Calculated properties

transition-state theory on r²SCAN+rVV10 (no better than guessing on published processes) run on bare Ru(0001) vs. a-SiO2 (4.1 OH/nm²), initial uptake of tricarbonyl(trimethylenemethane)ruthenium after the inhibitor 1,3-dimethylimidazol-2-ylidene (100 Pa; a layer with a one-molecule gap in each cell wherever it stays, which leaves SiO2 with none), 10 Pa precursor partial pressure (remark: this method missed its lab check on sticking probabilities; first steps on ideal surfaces, not a film's selectivity; one patch of a glass that a learned potential made; the limits are for a further step that takes 1 s or no time; the reference surface relaxed to a lower form; the slab has a lower form; this approach missed its lab check on selectivity; uptake on Ru(0001) is rough; uptake on SiO2 may be too high) finished: lower limit of log10 of the uptake-rate ratio Ru(0001)/SiO2 at 250 °C = 2.3, lower limit of log10 of the uptake-rate ratio Ru(0001)/SiO2 at 350 °C = 2.0, upper limit of log10(R_Ru(0001)/R_SiO2) for uptake at 250 °C = 3.8, upper limit of log10(R_Ru(0001)/R_SiO2) for uptake at 350 °C = 5.3